Computed values

1. H interstitial in an amorphous Ga-Zn mixed oxide (Ga:Zn = 2:1 by moles of metal), realization no. 8 of the 168-atom cell: HSE06 + transition-state theory with r²SCAN prefactors (remark: a learned potential made the glass; the activation energy is too high, to judge by measurements) effective activation energy of defect diffusion, charge state +1, 100 to 400 °C 1.19 eV, log10 D0 (cm²/s), q = +1, 100–400 °C -1.9
2. V_O in amorphous In-Ga-Zn-O (In:Ga:Zn = 1:4:1 at. ratio), realization no. 7 of the 174-atom cell: r²SCAN + transition-state theory (remark: a learned potential made the glass; not checked against measurements) effective activation energy of defect diffusion, charge state +2, 100 to 400 °C 1.55 eV, log10 D0 (cm²/s), q = +2, 100–400 °C -2.6
3. interstitial hydrogen in low-density amorphous InGaZnO4 (4.75 g/cm³), realization no. 6 of the 168-atom cell: DD-PBE0 + transition-state theory with r²SCAN prefactors (remark: a learned potential made the glass; the activation energy is too high, to judge by measurements) effective activation energy of defect diffusion, charge state +1, 100 to 400 °C 1.50 eV, log10 D0 (cm²/s), q = +1, 100–400 °C -1.7
4. O vacancy in amorphous In–Ga–O with a cation ratio In:Ga of 1:5, realization no. 3 of the 180-atom cell: r²SCAN + transition-state theory (remark: a learned potential made the glass; not checked against measurements; corrected for the glass's own relaxation) effective activation energy of defect diffusion, charge state +2, 100 to 400 °C 1.54 eV, log10 D0 (cm²/s), q = +2, 100–400 °C -2.3